## InAlO3 in R3c
MACE-MPA-0+D3(BJ) (machine-learned potential) results
remark: without LO-TO splitting
highest zone-center phonon: 673 cm-1